Formula	Space group	Theory	Incompressibility [GPa]
bismuth indate	No. 62	r2SCAN meta-GGA	149
Ba2ZrSnO6	P4/mmm	DFT (PBEsol)	158